{"formula": "gaseous In2(dmae)2(Me)4 in the saturated vapor over solid In2(dmae)2(Me)4", "case": "molecular crystal, space group Pna21", "xc": "r²SCAN+rVV10//rev-vdW-DF2", "remark": "the same calculation in rev-vdW-DF2 missed its lab check on differences between like compounds; melting and decomposition are ignored", "molar fraction at a saturation vapour pressure of 1 Torr": 1}